Simulation summary

Calculations on a free-standing (011) film of 8 cation layers cut from polar orthorhombic (Pca21) Hf0.5Zr0.5O2 (polar axis c, Hf and Zr in alternate planes, with 1 H2O taken up on each face and 1 × (H⁺ taken off on the positive face and H⁺ added on the negative face) per 37 Å² cell) with PBEsol on r2SCAN+rVV10 geometries (remark: not checked against measurements; sensitive to the arrangement of H) yield an E_vac at the face with positive polarisation charge referenced to E_vac at the face with negative polarisation charge of 0.18 eV.